DFT (r2SCAN) predicts that the scandium cadmium carbide Sc<sub>2</sub>CdC (P6<sub>3</sub>/mmc, no. 194) has a density of C p states at the Fermi level of 0.019 per eV per atom of any kind.
DFT (r2SCAN) gives ScTaC2 (P63/mmc) a density of C p states at the Fermi level of 0.062 per eV per atom of any kind.